{"compound": "TaNb2", "space_group": "I4/mmm", "method": "GGA-PBEsol", "density of states within about 0.2 eV of the Fermi level [states/eV per atom]": 1.438, "mean Fermi velocity [10⁵ m/s]": 4.701}
{"compound": "BaPdZn2 (001) surface", "space_group": "Cmcm", "system": "3.8-Å-thick slab", "method": "LDA", "density of states within about 0.2 eV of the Fermi level [states/eV per atom]": 0.231}
{"compound": "IrSnS4", "space_group": "C2/m", "system": "isolated sheet, 2 layers thick", "method": "r2SCAN+D3(BJ)", "density of states within about 0.2 eV of the Fermi level [states/eV per atom]": 0.597}
{"compound": "Ti3V2N4", "space_group": "C2/m", "system": "(001) surface, 6.2 Å film", "method": "HSE", "density of states within about 0.2 eV of the Fermi level [states/eV per atom]": 0.401}
{"compound": "BaRh2In5", "system": "(010)-oriented film, slab thickness of about 8 Å, surface indexed in the ordered cell", "method": "GGA-PBEsol", "density of states within about 0.2 eV of the Fermi level [states/eV per atom]": 0.627}
{"compound": "CaY3", "space_group": "P63/mmc", "method": "r²SCAN", "density of states within about 0.2 eV of the Fermi level [states/eV per atom]": 2.125}
{"compound": "MnNi2Zn", "space_group": "Fm-3m", "system": "(110) surface, 4.0 Å film", "method": "r²SCAN", "density of states within about 0.2 eV of the Fermi level [states/eV per atom]": 0.478, "largest spin moment on one atom [μB]": 4.119}
{"compound": "ThSi2", "space_group": "P6/mmm", "system": "(10-11) surface, 10.7 Å film", "method": "r²SCAN", "remark": "doubtful", "density of states within about 0.2 eV of the Fermi level [states/eV per atom]": 0.617}
{"compound": "Zr2TiN2 (010) surface", "space_group": "C2/m", "system": "9.2-Å-thick slab", "method": "r2SCAN+SOC", "density of states within about 0.2 eV of the Fermi level [states/eV per atom]": 0.455}
{"compound": "MgPd8 (100) surface", "space_group": "I4/mmm", "system": "4.1-Å-thick slab", "method": "r2SCAN+SOC", "density of states within about 0.2 eV of the Fermi level [states/eV per atom]": 1.724}
{"compound": "Ba3Ag2Sn2", "system": "(001)-oriented film, slab thickness of about 8 Å, surface indexed in the ordered cell", "method": "r²SCAN", "density of states within about 0.2 eV of the Fermi level [states/eV per atom]": 0.812}
{"compound": "Ag3Al", "space_group": "P-6m2", "method": "GGA-PBEsol", "density of states within about 0.2 eV of the Fermi level [states/eV per atom]": 0.194}